First-principles data

cleavage of the Si–Ge bond by aqueous HF2⁻ in the SiH(GeH3)(OH)-GeH3 cluster model of SiGe, explicit solvation by 3 further H2O, 1 mol dm⁻³ etchant, by an associative mechanism; PBE0-D3(BJ)/SMD//B3LYP-D4 (remark: this method missed its lab check); Gibbs energy of the reactant complex relative to the separated reactants (25 °C) 14.4 kJ/mol; Gibbs energy of the first transition state relative to the separated reactants (Si-F forms, 25 °C) 52.5 kJ/mol; Gibbs energy of the first intermediate relative to the separated reactants (adduct, 25 °C) 40.4 kJ/mol; Gibbs energy of the second transition state relative to the separated reactants (Si-Ge breaks, 25 °C) 50.1 kJ/mol; Gibbs energy of the second intermediate relative to the separated reactants (with the bond broken and a new group on the center, 25 °C) 48.1 kJ/mol; Gibbs energy of the third transition state relative to the separated reactants (Si-F forms, 25 °C) 59.4 kJ/mol
aqueous cleavage of the Si-H bond of Si(OSiH3)(SiH3)2-H (a cluster model of silicon's native oxide) by water, associative pathway in pure water, 3 extra explicit H2O; r²SCAN-D4/SMD//B3LYP-D4 (remark: this method missed its lab check); Gibbs energy of the reactant complex relative to the separated reactants (25 °C) 23.2 kJ/mol; Gibbs energy of the intermediate relative to the separated reactants (adduct, 25 °C) 82.4 kJ/mol; Gibbs energy of the second transition state relative to the separated reactants (Si-H breaks and H transfer, 25 °C) 73.7 kJ/mol; Gibbs energy of the product complex relative to the separated reactants (25 °C) -63.4 kJ/mol
the aqueous cleavage of the Ga-As bond of Ga(OH)2(H2O)-AsH2 (a cluster model of GaAs) by H3PO4, 6 further explicit waters, etchant at 1 mol/L, a path on which the metal first binds the new group; PBE0-D3(BJ)/SMD//B3LYP-D4 (remark: this method missed its lab check; includes the metal's uptake of water; the metal may hold too few waters); Gibbs energy of the reactant complex relative to the separated reactants (25 °C) -34.8 kJ/mol; Gibbs energy of the first transition state relative to the separated reactants (Ga-O forms, 25 °C) -9.2 kJ/mol; Gibbs energy of the first intermediate relative to the separated reactants (with the bond whole and a new group other than water on the metal, 25 °C) -56.7 kJ/mol; Gibbs energy of the second transition state relative to the separated reactants (H transfer, 25 °C) 16.9 kJ/mol; Gibbs energy of the second intermediate relative to the separated reactants (with the bond whole and a new group other than water on the metal, 25 °C) -9.3 kJ/mol
OH⁻-mediated Si–N bond breaking in the Si(NH2)2(OH)-NH2 cluster model of silicon nitride in water, explicit solvation by 3 further H2O, 1 mol dm⁻³ etchant, by an associative mechanism; ωB97M-V/C-PCM//B3LYP-D4 (remark: this method missed its lab check); Gibbs energy of the reactant complex relative to the separated reactants (25 °C) 10.5 kJ/mol; Gibbs energy of the first transition state relative to the separated reactants (Si-O forms and H transfer, 25 °C) 71.1 kJ/mol; Gibbs energy of the first intermediate relative to the separated reactants (adduct, 25 °C) 33.4 kJ/mol; Gibbs energy of the second transition state relative to the separated reactants (H transfer, 25 °C) 46.1 kJ/mol; Gibbs energy of the second intermediate relative to the separated reactants (adduct, 25 °C) 22.9 kJ/mol; Gibbs energy of the third transition state relative to the separated reactants (Si-N breaks, 25 °C) 21.1 kJ/mol
aqueous-phase Si–C scission by HF in the SiF3-CH2SiH3 cluster model of SiC or SiCO, explicit solvation by 3 further H2O, 1 mol dm⁻³ etchant, by an associative mechanism; ωB97M-V/SMD//B3LYP-D4 (remark: this method missed its lab check); Gibbs energy of the reactant complex relative to the separated reactants (25 °C) 30.2 kJ/mol; Gibbs energy of the first transition state relative to the separated reactants (Si-F forms and H transfer, 25 °C) 39.2 kJ/mol; Gibbs energy of the intermediate relative to the separated reactants (adduct, 25 °C) 14.2 kJ/mol; Gibbs energy of the second transition state relative to the separated reactants (Si-O forms, Si-C breaks and 2 H transfers, 25 °C) 141.4 kJ/mol; Gibbs energy of the product complex relative to the separated reactants (25 °C) -64.4 kJ/mol
the aqueous cleavage of the Si-O bond of Si(OSiH3)(OH)2-OSiH3 (a cluster model of SiO2) by water, 3 further explicit waters, in pure water, associative path; ωB97M-V/C-PCM//B3LYP-D4 (remark: this method missed its lab check); Gibbs energy of the reactant complex relative to the separated reactants (25 °C) 13.6 kJ/mol; Gibbs energy of the first intermediate relative to the separated reactants (adduct, 25 °C) 54.0 kJ/mol; Gibbs energy of the second intermediate relative to the separated reactants (adduct, 25 °C) 96.2 kJ/mol; Gibbs energy of the third intermediate relative to the separated reactants (adduct, 25 °C) 80.0 kJ/mol; Gibbs energy of the product complex relative to the separated reactants (25 °C) 27.2 kJ/mol
aqueous Si-O scission with HF as the etching species (SiF3-OSi(OH)2F cluster for SiO2), explicit solvation by 3 further H2O, 1 mol dm⁻³ etchant, by an associative mechanism; LC-ωPBE-D3(BJ)/SMD//B3LYP-D4 (remark: this method missed its lab check); Gibbs energy of the reactant complex relative to the separated reactants (25 °C) 19.0 kJ/mol; Gibbs energy of the first transition state relative to the separated reactants (Si-F forms and H transfer, 25 °C) 24.0 kJ/mol; Gibbs energy of the first intermediate relative to the separated reactants (adduct, 25 °C) -6.5 kJ/mol; Gibbs energy of the second transition state relative to the separated reactants (Si-O forms and H transfer, 25 °C) 12.3 kJ/mol; Gibbs energy of the second intermediate relative to the separated reactants (adduct, 25 °C) 5.8 kJ/mol; Gibbs energy of the third intermediate relative to the separated reactants (adduct, 25 °C) -2.6 kJ/mol
aqueous cleavage of the Si-Si bond of SiH2(OH)-SiH2CH3 (a cluster model of carbon-doped silicon) by water, in neat water with 3 additional explicit waters, direct route without adduct formation; DLPNO-CCSD(T)/CBS//B3LYP-D4 plus ωB97M-V/SMD solvation (remark: this method missed its lab check); Gibbs energy of the reactant complex relative to the separated reactants (25 °C) 17.6 kJ/mol; Gibbs energy of the transition state relative to the separated reactants (Si-O forms, Si-Si breaks and 4 H transfers, 25 °C) 141.1 kJ/mol; Gibbs energy of the product complex relative to the separated reactants (25 °C) -85.6 kJ/mol
hafnium silicate model compound Si(OH)3-OHf(OH)3 undergoing Si–O cleavage by HF2⁻ in aqueous medium, explicit solvation by 3 further H2O, 1 mol dm⁻³ etchant, by an associative mechanism; LC-ωPBE-D3(BJ)/SMD//B3LYP-D4 (remark: this method missed its lab check; includes the metal's uptake of water; the metal may hold too few waters; forms with a further bridge, which can be much lower, were left out); Gibbs energy of the reactant complex relative to the separated reactants (25 °C) -48.7 kJ/mol; Gibbs energy of the first transition state relative to the separated reactants (Si-F forms and H transfer, 25 °C) 8.2 kJ/mol; Gibbs energy of the intermediate relative to the separated reactants (adduct, 25 °C) -28.1 kJ/mol; Gibbs energy of the second transition state relative to the separated reactants (Si-O breaks, 25 °C) -17.7 kJ/mol; Gibbs energy of the product complex relative to the separated reactants (25 °C) -59.2 kJ/mol
aqueous cleavage of the B-N bond of B(NH2)(OH)-NHB(NH2)2 (a cluster model of boron nitride) by OH⁻, explicit solvation by 3 further H2O, 1 mol dm⁻³ etchant, by an associative mechanism; DLPNO-CCSD(T)/CBS//B3LYP-D4 plus ωB97M-V/SMD solvation (remark: this method missed its lab check); Gibbs energy of the reactant complex relative to the separated reactants (25 °C) 23.0 kJ/mol; Gibbs energy of the first transition state relative to the separated reactants (B-O forms, 25 °C) 86.9 kJ/mol; Gibbs energy of the first intermediate relative to the separated reactants (adduct, 25 °C) 42.4 kJ/mol; Gibbs energy of the second transition state relative to the separated reactants (H transfer, 25 °C) 66.1 kJ/mol; Gibbs energy of the second intermediate relative to the separated reactants (adduct, 25 °C) 54.8 kJ/mol; Gibbs energy of the third transition state relative to the separated reactants (B-N breaks, 25 °C) 59.7 kJ/mol
the aqueous cleavage of the Si-Br bond of Si(SiH3)3-Br (a cluster model of silicon after a halogen's etch) by water, 3 further explicit waters, in pure water, associative path; ωB97M-V/SMD//B3LYP-D4 (remark: this method missed its lab check); Gibbs energy of the reactant complex relative to the separated reactants (25 °C) 18.7 kJ/mol; Gibbs energy of the intermediate relative to the separated reactants (adduct, 25 °C) 8.9 kJ/mol; Gibbs energy of the second transition state relative to the separated reactants (Si-Br breaks and H transfer, 25 °C) 14.9 kJ/mol; Gibbs energy of the product complex relative to the separated reactants (25 °C) 3.7 kJ/mol
the aqueous oxidation of the Ge-H bond of GeH(GeH3)F-H (a cluster model of germanium) by HO2⁻, 3 further explicit waters, etchant at 1 mol/L, multistep oxidation; LC-ωPBE-D3(BJ)/SMD//B3LYP-D4 (remark: this method missed its lab check); Gibbs energy of the reactant complex relative to the separated reactants (25 °C) 23.5 kJ/mol; Gibbs energy of the first transition state relative to the separated reactants (Ge-O forms and 2 H transfers, 25 °C) 29.8 kJ/mol; Gibbs energy of the intermediate relative to the separated reactants (adduct, 25 °C) -10.1 kJ/mol; Gibbs energy of the second transition state relative to the separated reactants (H-O forms, Ge-H breaks and O-O breaks, 25 °C) 134.9 kJ/mol; Gibbs energy of the product complex relative to the separated reactants (25 °C) -386.8 kJ/mol
aqueous cleavage of the Si-O bond of Si(CH3)2(CH2OC(O)(C(CH3)(=CH2)))-OCH3 by acid hydrolysis with H3O⁺, explicit solvation by 3 further H2O, 1 mol dm⁻³ etchant, by an associative mechanism; PBE0-D3(BJ)/SMD//B3LYP-D4 (remark: this method missed its lab check); Gibbs energy of the reactant complex relative to the separated reactants (25 °C) 13.9 kJ/mol; Gibbs energy of the first transition state relative to the separated reactants (Si-O forms and H transfer, 25 °C) 60.7 kJ/mol; Gibbs energy of the intermediate relative to the separated reactants (adduct, 25 °C) 59.4 kJ/mol; Gibbs energy of the second transition state relative to the separated reactants (Si-O breaks and H transfer, 25 °C) 58.7 kJ/mol; Gibbs energy of the product complex relative to the separated reactants (25 °C) 11.9 kJ/mol
the aqueous cleavage of the Si-N bond of Si(OH)3-NH2 (a cluster model of silicon nitride) by F⁻, no further explicit waters, etchant at 1 mol/L, associative path; ωB97M-V/C-PCM//B3LYP-D4 (remark: this method missed its lab check; with so few waters the separated reactants lie too high, so the etchant seems too reactive); Gibbs energy of the reactant complex relative to the separated reactants (25 °C) -30.3 kJ/mol; Gibbs energy of the first transition state relative to the separated reactants (Si-F forms, 25 °C) 41.8 kJ/mol; Gibbs energy of the intermediate relative to the separated reactants (adduct, 25 °C) 1.7 kJ/mol; Gibbs energy of the product complex relative to the separated reactants (25 °C) -55.9 kJ/mol
acid hydrolysis of the Ga–O bond in the Ga2O3 cluster model GaF2(H2O)-OGa(OH)2(H2O) by aqueous H3O⁺, explicit solvation by 3 extra waters, 1 molar etchant, hydrolytic mechanism; ωB97M-V/C-PCM//B3LYP-D4 (remark: this method missed its lab check; includes the metal's uptake of water; the metal may hold too few waters; forms with a further bridge, which can be much lower, were left out); Gibbs energy of the reactant complex relative to the separated reactants (25 °C) -28.6 kJ/mol; Gibbs energy of the transition state relative to the separated reactants (Ga-O breaks, 25 °C) 17.4 kJ/mol; Gibbs energy of the product complex relative to the separated reactants (25 °C) 9.3 kJ/mol
F⁻-induced Ge-Si bond rupture with NH4⁺ present in the Ge(SiH3)(OH)2-SiH3 cluster model of SiGe in aqueous media, explicit solvation by 3 extra waters, 1 molar etchant in preassociated form, associative channel; ωB97M-V/C-PCM//B3LYP-D4 (remark: this method missed its lab check); Gibbs energy of the reactant complex relative to the separated reactants (25 °C) 12.3 kJ/mol; Gibbs energy of the first transition state relative to the separated reactants (Ge-F forms, 25 °C) 36.1 kJ/mol; Gibbs energy of the first intermediate relative to the separated reactants (adduct, 25 °C) 20.0 kJ/mol; Gibbs energy of the second transition state relative to the separated reactants (Ge-Si breaks, 25 °C) 119.4 kJ/mol; Gibbs energy of the second intermediate relative to the separated reactants (with the bond broken and a new group on the center, 25 °C) 118.1 kJ/mol; Gibbs energy of the third transition state relative to the separated reactants (2 H transfers, 25 °C) 129.7 kJ/mol